First-principles data

## Bi₂FeInO₆ [R3]
r2SCAN+U results
total magnetic moment per atom: 0.0 μ_B/atom

## ordered RhSBr₀.₅Cl₀.₅ [Cm]
HSE06 results
calculated electronic band gap: 1.9 eV